Calculations on the (110) face of L21 Co2FeAl (sites: 1) with RPA, on RPBE's structures yield a ΔE_N* (RPA) of -0.41 eV.